According to DFT-HSE06, the Ta(Ga) defect in gallium aluminum nitride GaAl7N8 (Cm) (ordered phase of the alloy) has a minimum Ta–N interatomic distance in charge state -1 of 1.94 Å and a Δr(Ta) from the lattice site, q = -1 of 0.30 Å.
At the r²SCAN ΔSCF on r²SCAN+rVV10 geometries level, an O atom (in C9H9O3Ru; bonded to C; one of 3 alike) of the adsorbed product of the step Ru(dmbd)(CO)3 → C9H9O3Ru* + H* (Ru(dmbd)(CO)3 dissociates at a C-H bond of one of the diene's methyls; dmbd = 2,3-dimethylbutadiene) on pristine Ru(0001) (surface concentration Γ = 0.99 nm⁻²) (remark: not checked against measurements; the product may have lower forms) shows an initial-state part of the O 1s shift (relative to O bonded to C in gaseous Ru(dmbd)(CO)3, after adding the adsorbate-free surface's work function) of 1.20 eV.
According to r²SCAN + Boltzmann transport with a constant mean free path, ScIr3B4 (P63/m) (r2SCAN structure) (remark: this method missed its lab check) has an ordinary R_H at 295 K (H ∥ a, low-field limit, negative if electron-like) of 28.2 ×10⁻¹⁰ m³/C, a low-field ordinary Hall coeff. (295 K, B ∥ c, n-type negative) of 14.3 ×10⁻¹⁰ m³/C and a direction-averaged initial slope dρ_H/dB of the ordinary Hall resistivity at 295 K (negative if electron-like) of 23.5 ×10⁻¹⁰ m³/C.
At the ωB97X-D3(BJ) level, gaseous VCl4⁻ (triplet, anion of: vanadium tetrachloride) shows a central atom–ligand distance d(V–Cl) of 2.235 Å, a minimum bond angle θ(Cl–V–Cl) of 109 ° and a max. bond angle Cl-V-Cl of 110 °.
At the DFT-HSE06 level, the N(Si) defect in beta-silicon nitride (P63/m) (charge +2, spin 1/2, about Cs symmetry, nucleus: N with 3 Si at 1.72 to 1.73 Å, 2.8 Å from the atom with the most spin, mean of 2 alike) shows a PAW-sphere p spin population of the atom of 0.012 electrons.
According to rev-vdW-DF2 on r²SCAN+rVV10 geometries, one Ni atom on free-standing monolayer 1T-SnS2 with one S vacancy in the upper face (remark: not checked against measurements) has an energy barrier for penetration through the sheet from above, measured from the landing site of 1.34 eV, a permeation barrier through the sheet from the lower side, relative to the adsorption site where the atom lands of 2.12 eV and an energy barrier for passing through the monolayer from its lowest-energy site of 2.11 eV.
According to DFT-r2SCAN, a Zn atom (bonded to 5 O; 3.08 Å from the defect) at an O vacancy (charge +2; the missing O was bonded to 1 In and 2 Zn; nearest metals Zn at 2.2 Å, Zn at 2.3 Å, In at 2.4 Å, Zn at 3.1 Å and In at 3.1 Å) in amorphous phase of In-Ga-Zn-O with 2:1:3 cation stoichiometry (remark: not checked against measurements; a learned potential made the glass; without the cell's charged background, about 0.2 eV higher per unit of positive charge; with the core hole its sign may differ) has an initial-state Zn 1s binding energy relative to the average for zinc in the defect-free film of -0.69 eV and an initial-state Zn 1s core-level binding energy shift relative to the same atom in the defect-free structure of 0.14 eV.
At the optB88-vdW//rev-vdW-DF2 level, the surface reaction SiFCH3_ads → CH3_ads + SiF_ads over Mo(110) (remark: not checked against measurements) shows a reaction energy with each species adsorbed separately of -0.72 eV.
According to transition-state theory on optB88-vdW//r²SCAN+rVV10, ethanol adsorbed on amorphous Al2O3 with 7.2 OH per 100 Å² of surface (1.11 nm² surface unit cell, gas-phase pressure of 10 Pa) (remark: not checked against measurements; one patch of a glass that a learned potential made; the slab has a lower form) has a lg θ_eq for molecular adsorption at 250 °C, with no reactions considered of -2.6.
At the r²SCAN-D4//ωB97X-D3(BJ) level, the gas-phase dissociation NFBr2 → NFBr + Br (remark: not checked against measurements) shows a bond cleavage energy at 0 K of 1.07 eV.
According to optB88-vdW//rev-vdW-DF2, the formation of Al(CH3)2* and N(CH3)2* from Al(N(CH3)2)(CH3)2* on the Al-terminated γ-TiAl(110) slab (remark: the same calculation in rev-vdW-DF2 missed its lab check; further bonds break past the saddle) has an activation energy (E_a) relative to the adsorbed reactant state of 0.70 eV and a transition-state energy relative to the gas-phase reactant of -1.05 eV.
According to DFT-r2SCAN, an In atom (bonded to 6 O; 2.73 Å from the defect) at interstitial H (charge -1; as a hydroxyl; nearest metals In at 2.5 Å, Zn at 2.7 Å, In at 2.7 Å, In at 2.8 Å and In at 3.1 Å) in amorphous phase of In-Ga-Zn-O with 3:1:1 cation stoichiometry (remark: such values missed their lab check, which had only other elements; a learned potential made the glass; it may ionize in a larger cell; metals trap two of the electrons, and in HSE06 such forms are almost never as stable as charge +1; includes a lasting rearrangement of the glass) has a ¹¹⁵In nuclear quadrupole coupling constant (C_Q) of -274 MHz and a η (EFG) of 0.16.
At the DFT-HSE06 level, Pd on W's site in 2H-WS2 (P63/mmc) (remark: less sure for a partly filled d or f shell; a charge may not be stable) shows a charge-state transition level (−1/−2) referenced to the VBM of 1.43 eV and a charge-state transition level (−1/−2) under the CBM of 0.16 eV.
At the r²SCAN-D4//ωB97X-D3(BJ) level, the gas-phase dissociative ionization e⁻ + SnMe(NMe2)3 → SnMe(NMe2)2 + NMe2⁺ + 2 e⁻ (remark: not checked against measurements; a ground state's spin is unsure; the ion is taken intact, though it has a lower isomer) shows a reaction threshold energy from thermochemistry at 0 K of 10.70 eV.
According to detailed balance with unit sticking on RPBE//rev-vdW-DF2, atomic iodine adsorbed on tetragonal MoSi2(112) with Si termination (remark: the same calculation in rev-vdW-DF2 missed its lab check on binding energies) has a base-10 logarithm of the desorption rate constant in s⁻¹ at 200 °C of -10.3, a base-10 logarithm of the desorption rate constant in s⁻¹ at 300 °C of -6.1 and a base-10 logarithm of the desorption rate constant in s⁻¹ at 400 °C of -3.2.
According to DFT-HSE06, Al on Si's site next to B on Si's site in diamond cubic Si (Fd-3m) (charge -1, spin 1/2, about C3v symmetry) (remark: probably depends on the cell's size) has a total net spin on aluminum atoms of 0.10 electrons, a total net spin on boron atoms of 0.25 electrons and a total net spin on silicon atoms of 0.64 electrons.
At the DFT-r2SCAN level, nitrogen substituting for oxygen in amorphous InGaZnO4 with a low density of 5.24 g/cm³ (charge +1, as N bonded to an O, with O bonded to Ga at 1.90 Å, In at 2.42 Å, and N bonded to Ga at 1.91 Å, Zn at 2.00 Å, Ga at 2.02 Å) (remark: a learned potential made the glass; the holes would rather be in the valence band) shows an O–N distance of 1.513 Å, a highest harmonic LVM wavenumber of the defect in a rigid host of 809 cm^-1, a Bader charge of that O of -0.89 e and a Bader charge of that N of -0.91 e.
According to a collision-limit estimate on ωB97M(2)//PBE0-D3(BJ) with Lindemann falloff, the gas-phase reaction Al(CH3CH(CH2)CH3)2Cp → Al(CH3CH(CH2)CH3)2 + Cp (remark: not checked against measurements) has a log10 of the upper-bound rate coefficient in s⁻¹ (300 °C, 100 Pa N2 buffer gas) of -11.3.
At the ωB97M-V//r²SCAN+rVV10 level, acetic acid adsorbed on amorphous SiO2 with 4.1 OH per 100 Å² of surface (in-plane cell area 1.45 nm²) (remark: not checked against measurements; one patch of a glass that a learned potential made; the slab has a lower form) shows an energy of molecular adsorption, with negative values meaning bound of -1.06 eV.
According to DFT-r2SCAN, monoclinic (P21/c) HfO2 with Ti on 12.5% of the cation sites (clamped to the polar phase's (111) plane at 0% biaxial strain, in its own lowest orientation, one quasi-random Hf28Ti4O64 cell) (remark: not checked against measurements; the monoclinic phase is strongly distorted) has a shortest pseudocubic lattice parameter of 5.026 Å, a median of the three pseudocubic lattice parameters of 5.137 Å and a largest of the three pseudocubic cell lengths of 5.388 Å.
According to DFT-r2SCAN, substitutional Cl on the Sc sublattice at the L12 Al3Sc Σ11[1-10](113) STGB (lowest-energy site, one solute atom per 1.11 nm²) has a distance from the Cl solute to the nearest Sc atom of 2.38 Å, a distance from the Cl solute to the nearest Al atom of 2.87 Å, a net atomic charge of the Cl solute (Bader) of -0.96 e and a Cl solute Voronoi volume of 18.5 Å³.
According to DFT-HSE06, interstitial H in amorphous In-Ga-Zn oxide (In:Ga:Zn = 2:1:1) (171-atom sample no. 4, Fermi level at the conduction band minimum, against ½H2) (remark: a learned potential made the glass; not checked against measurements) has a ΔE_f of the most stable configuration among the sites, q = +1 of -1.19 eV and a formation energy at the most stable site in charge state -1 (hydride only at charge -1) of 0.63 eV.
At the transition-state theory on r²SCAN+rVV10 level, bis(ethylcyclopentadienyl)ruthenium adsorbed on a full inhibitor layer of 3-hexyne (bound by hexyne + H* → C6H11*; 2.5 per nm²), less one molecule per cell, on amorphous HfO2 with 6.7 OH per 100 Å² of surface (in-plane cell area 1.19 nm²) (remark: not checked against measurements; crowded by its periodic images; one patch of a glass that a learned potential made; with estimated vibrations) shows an Arrhenius desorption activation energy of the intact molecule at 250 °C of 0.88 eV, a lg(A/s⁻¹) for desorption of the undissociated molecule, T = 250 °C of 18.2, a log10 k_des (k_des in s⁻¹) for desorption of the intact molecule at 150 °C of 7.8, a log10 k_des (k_des in s⁻¹) for desorption of the intact molecule at 250 °C of 9.8 and a log10 k_des (k_des in s⁻¹) for desorption of the intact molecule at 350 °C of 11.1.
According to LAK + Boltzmann transport with a constant relaxation time, Ca3Pb intermetallic (Pm-3m) (r2SCAN lattice parameters and atomic positions) (remark: the same calculation in r2SCAN missed its lab check on Hall coefficients for a constant mean free path; its Fermi surface is small, so slight doping could change this greatly; it has a gap, or nearly one, in some functional, so may be no metal; the lattice has imaginary phonons at 295 K in one or more functionals) has an ordinary R_H at 295 K (low-field limit, negative if electron-like) of -281 ×10⁻¹⁰ m³/C.
At the CCSD(T)//ωB97X-D3(BJ) level, the silyl-transfer reaction SiHCl3 + Si2H6 → SiH3SiCl3 + SiH4 in the gas phase (remark: not checked against measurements) shows an activation enthalpy ΔH‡ at 298 K for the singlet pathway from isolated reactants of 269.9 kJ/mol.
At the LAK on r²SCAN geometries level, an In atom (bonded to 5 O and 1 H; to 5 O without the defect; 1.92 Å from the defect) at interstitial H (charge -1; as H on metal; nearest metals In at 1.9 Å, In at 1.9 Å, In at 3.0 Å, In at 3.1 Å and In at 3.4 Å) in a-In-Zn-O (cation ratio In:Zn = 2:1) (remark: such values missed their lab check, which had only other elements; a learned potential made the glass; the structure isn't a minimum in HSE06; usually not the lowest form at this charge) shows a ¹¹⁵In nuclear quadrupole coupling constant (C_Q) of 256 MHz.
According to HISS, V_Ga + H near the interface of an amorphous Al2O3 film on amorphous InGa3Zn2O8 (in the amorphous InGa3Zn2O8, 2.2 Å away from interface 1) (remark: one site in one model; includes a wider rearrangement of the stack; not checked against measurements) has a binding energy E_b referenced to an isolated H atom, positive for a bound state, with the defect charge unchanged at +1 of 4.99 eV, a binding energy E_b referenced to an isolated H atom, positive for a bound state, with the defect charge unchanged at 0 of 4.58 eV and a detachment energy of hydrogen as a free atom when the Fermi level lies at midgap of amorphous InGa3Zn2O8 of 4.63 eV.
According to r²SCAN+rVV10 with PBEsol's Born charges and ε∞, anatase-phase TiO2 with 1 Ti replaced by Sb and 1 O replaced by N in a cell of 8 formula units (most stable arrangement identified, unstressed, Cm (No. 8), ideal anatase frame with a ≤ b, mechanically clamped monodomain at 0 K) (remark: this method missed its lab check) has a mean static relative permittivity of 41.1, a static k-value in the a direction of 48.5, a static permittivity in the b direction of 49.7 and a total (ionic + electronic) dielectric constant in the c direction of 25.2.
At the r²SCAN on r²SCAN+rVV10 geometries level, a C atom (bonded to 3 C) of gaseous 1-isopropylcyclopentadiene (iPrCpH) (molecule in isolation) shows a net Bader charge of the carbon atom in the ground state of -0.12 e and a Bader charge of C with the core hole (hole charge included) of -1.17 e.
At the r²SCAN+rVV10 level, the reaction MeSH → CH3S* + H* (by C-H scission; MeSH = methanethiol) on bare W(110) surface (in-plane cell area 1.13 nm²) shows a Bader charge on the reacting C atom in the transition state of -0.30 e and a Bader charge on the reacting H atom in the transition state of -0.07 e.
At the optB88-vdW//rev-vdW-DF2 level, a (101)-oriented surface of hafnium monosilicide (Pnma) (outer planes as cut: Si/HfSi/Hf/Hf at depths of 0.0/0.4/1.5/1.9 Å, axes: 6.9 × 3.8 × 5.2 Å) (remark: not checked against measurements) shows a γ_surf of 2.22 J/m^2.
According to ωB97M-V without VV10//ωB97X-D3(BJ), gaseous RhH3 (name: rhodium trihydride) has a μ of 2.73 D.